With r2SCAN, we obtain for the Cu$_{2}$MgSiSe$_{2}$S$_{2}$ (112) surface (No. 42) (Cu$_{2}$SeS termination above MgSiSeS, from the bulk band edges) an electron affinity of 3.82 eV. With r²SCAN with HSE06 band edges, we obtain for a F interstitial in KBi$_{4}$F$_{13}$ (No. 82) a unpaired electrons (charge +1) of 0.00, a unpaired electrons (charge 0) of 1 and a unpaired electrons (charge -1) of 0.00. Calculations on the Nb$_{5}$Mn$_{4}$P$_{4}$ (110) surface (No. 87) (half a plane of Nb termination above Nb and P) with r2SCAN yield a work function of 3.49 eV. With HSE06, we obtain for a complex of a N-on-P substitution and a Zn-on-Ga substitution in GaP (remark: shallow levels aren't counted) an only stable charge of -1 e. Calculations on a Br-on-S substitution in KTaS$_{5}$ (No. 14) (site multiplicity 4, Wyckoff letter e, coordinates 0.45 0.08 0.05) with r²SCAN with HSE06 band edges yield a transition level above valence band (+1/0) of 1.29 eV, a transition level below conduction band (+1/0) of 1.13 eV, a transition level above valence band (0/-1) of 1.52 eV and a transition level below conduction band (0/-1) of 0.90 eV. Calculations on the Co$_{4}$Ni (101) surface (No. 87) (half a plane of Ni termination above Co) with r2SCAN yield a moment within spheres of topmost atoms (Ni) of 0.88 μB and a moment within spheres of topmost atoms (Co) of 2.08 μB. With r²SCAN with HSE06 band edges, we obtain for a Zr-on-K antisite defect in K$_{2}$Zr(BO$_{3}$)$_{2}$ (No. 166) a unpaired electrons (charge +3) of 0.00, a unpaired electrons (charge +2) of 1, a unpaired electrons (charge +1) of 0.00, a unpaired electrons (charge 0) of 1 and a unpaired electrons (charge -1) of 0.00. With r2SCAN, we obtain for N on O's site next to Ta on Sn's site in rutile SnO2 (P42/mnm) a binding energy (positive if they attract) (N_O(0) + Ta_Sn(+1) → N_O–Ta_Sn(+1)) of -0.15 eV and a binding energy (positive if they attract) (N_O(-1) + Ta_Sn(+1) → N_O–Ta_Sn(0)) of 0.79 eV.